{"compound": "C10H24Br3HgN", "space_group": "No. 2", "method": "r2SCAN+rVV10", "mean Bader basin volume (N) [Å³]": 7.2, "mean Bader basin volume (H) [Å³]": 6.5, "mean Bader basin volume (Hg) [Å³]": 24.5, "mean Bader basin volume (C) [Å³]": 8.8, "mean Bader basin volume (Br) [Å³]": 38.4}
{"compound": "BaGa2TiO6", "space_group": "No. 15", "method": "DFT-r2SCAN", "mean Bader basin volume (Ba) [Å³]": 24.1, "mean Bader basin volume (Ga) [Å³]": 10.2, "mean Bader basin volume (Ti) [Å³]": 8.3, "mean Bader basin volume (O) [Å³]": 17.2}
{"compound": "C7H17EuO11", "space_group": "P-1", "method": "r2SCAN+rVV10", "mean Bader basin volume (Eu) [Å³]": 14.2, "mean Bader basin volume (H) [Å³]": 3.8, "mean Bader basin volume (C) [Å³]": 6.5, "mean Bader basin volume (O) [Å³]": 16.3}
{"compound": "Y2Ir2Cu", "space_group": "No. 15", "method": "DFT-r2SCAN", "mean Bader basin volume (Y) [Å³]": 15.1, "mean Bader basin volume (Ir) [Å³]": 25.4, "mean Bader basin volume (Cu) [Å³]": 16.7}
{"compound": "YSc2Al6", "space_group": "No. 191", "method": "DFT-r2SCAN", "mean Bader basin volume (Y) [Å³]": 16.0, "mean Bader basin volume (Sc) [Å³]": 12.6, "mean Bader basin volume (Al) [Å³]": 21.8}
{"compound": "ScZnGa5", "space_group": "No. 123", "method": "DFT-r2SCAN", "mean Bader basin volume (Sc) [Å³]": 11.6, "mean Bader basin volume (Zn) [Å³]": 14.2, "mean Bader basin volume (Ga) [Å³]": 19.5}
{"compound": "C17H15NO3", "space_group": "No. 2", "method": "r2SCAN+rVV10", "mean Bader basin volume (C) [Å³]": 10.3, "mean Bader basin volume (H) [Å³]": 6.0, "mean Bader basin volume (O) [Å³]": 16.8, "mean Bader basin volume (N) [Å³]": 9.1}
{"compound": "AcScZn2Al2", "space_group": "No. 164", "method": "DFT-r2SCAN", "mean Bader basin volume (Ac) [Å³]": 29.6, "mean Bader basin volume (Sc) [Å³]": 12.1, "mean Bader basin volume (Zn) [Å³]": 25.1, "mean Bader basin volume (Al) [Å³]": 19.7}
{"compound": "La2Cu3ZnAl4", "space_group": "P-4m2", "method": "DFT-r2SCAN", "mean Bader basin volume (La) [Å³]": 22.4, "mean Bader basin volume (Cu) [Å³]": 23.6, "mean Bader basin volume (Zn) [Å³]": 21.4, "mean Bader basin volume (Al) [Å³]": 13.2}
{"compound": "Y4Bi2Sb", "space_group": "No. 122", "method": "r2SCAN+rVV10", "mean Bader basin volume (Y) [Å³]": 18.7, "mean Bader basin volume (Bi) [Å³]": 42.6, "mean Bader basin volume (Sb) [Å³]": 41.5}
{"compound": "FeRh4AgGa2", "space_group": "No. 123", "method": "DFT-r2SCAN", "mean Bader basin volume (Fe) [Å³]": 9.9, "mean Bader basin volume (Rh) [Å³]": 16.2, "mean Bader basin volume (Ag) [Å³]": 14.3, "mean Bader basin volume (Ga) [Å³]": 11.5}
{"compound": "ZrTi3N", "space_group": "No. 221", "method": "DFT-r2SCAN", "mean Bader basin volume (Zr) [Å³]": 21.9, "mean Bader basin volume (Ti) [Å³]": 14.0, "mean Bader basin volume (N) [Å³]": 12.3}
{"compound": "silicon dioxide", "space_group": "No. 15", "method": "DFT-r2SCAN", "mean Bader basin volume (Si) [Å³]": 2.7, "mean Bader basin volume (O) [Å³]": 18.5}
{"compound": "HfRhGe", "space_group": "No. 189", "method": "DFT-r2SCAN", "mean Bader basin volume (Hf) [Å³]": 13.6, "mean Bader basin volume (Rh) [Å³]": 18.5, "mean Bader basin volume (Ge) [Å³]": 16.8}
{"compound": "RbP5", "space_group": "No. 26", "method": "r2SCAN+rVV10", "mean Bader basin volume (Rb) [Å³]": 28.6, "mean Bader basin volume (P) [Å³]": 24.5}
{"compound": "Ti2V4As3N3", "space_group": "No. 15", "method": "DFT-r2SCAN", "mean Bader basin volume (Ti) [Å³]": 8.7, "mean Bader basin volume (V) [Å³]": 9.1, "mean Bader basin volume (As) [Å³]": 19.8, "mean Bader basin volume (N) [Å³]": 11.0}
{"compound": "HfRhAl5", "space_group": "No. 123", "method": "DFT-r2SCAN", "mean Bader basin volume (Hf) [Å³]": 16.5, "mean Bader basin volume (Rh) [Å³]": 34.9, "mean Bader basin volume (Al) [Å³]": 13.0}
{"compound": "Cs2Ac2HfSe6", "space_group": "No. 12", "method": "r2SCAN+rVV10", "mean Bader basin volume (Cs) [Å³]": 39.7, "mean Bader basin volume (Ac) [Å³]": 26.1, "mean Bader basin volume (Hf) [Å³]": 13.7, "mean Bader basin volume (Se) [Å³]": 40.2}
{"compound": "MoMnB3", "space_group": "Cmcm", "method": "DFT-r2SCAN", "mean Bader basin volume (Mo) [Å³]": 11.2, "mean Bader basin volume (Mn) [Å³]": 9.1, "mean Bader basin volume (B) [Å³]": 7.5}
{"compound": "Zr4MnIr3", "space_group": "I4/mmm", "method": "DFT-r2SCAN", "mean Bader basin volume (Zr) [Å³]": 13.4, "mean Bader basin volume (Mn) [Å³]": 15.6, "mean Bader basin volume (Ir) [Å³]": 25.1}
{"compound": "Fe3IrPt4", "space_group": "Pmma", "method": "DFT-r2SCAN", "mean Bader basin volume (Fe) [Å³]": 10.0, "mean Bader basin volume (Ir) [Å³]": 15.7, "mean Bader basin volume (Pt) [Å³]": 16.9}
{"compound": "MgMnB4", "space_group": "No. 191", "method": "DFT-r2SCAN", "mean Bader basin volume (Mg) [Å³]": 4.9, "mean Bader basin volume (Mn) [Å³]": 8.7, "mean Bader basin volume (B) [Å³]": 9.8}
{"compound": "Al5S8", "space_group": "No. 216", "method": "DFT-r2SCAN", "mean Bader basin volume (Al) [Å³]": 4.7, "mean Bader basin volume (S) [Å³]": 27.3}
{"compound": "Ni2Pt7", "space_group": "No. 162", "method": "DFT-r2SCAN", "mean Bader basin volume (Ni) [Å³]": 10.1, "mean Bader basin volume (Pt) [Å³]": 15.8}